Ag4SbBi (space group F-43m) was studied in DFT-PBEsol (remark: without LO-TO splitting), where its highest phonon wavenumber at q = 0 (without LO–TO splitting) equals 222 1/cm.